With G0W0@ωB97X-D3(BJ)//ωB97X-D3(BJ), we obtain for gaseous Si2Cl6 (name: hexachlorodisilane (HCDS)) (remark: not checked against measurements) a binding energy of occupied level 11, counted from the highest, with levels of like energy grouped of 25.7 eV and a binding energy of occupied level 12, counted from the highest, with levels of like energy grouped of 26.7 eV.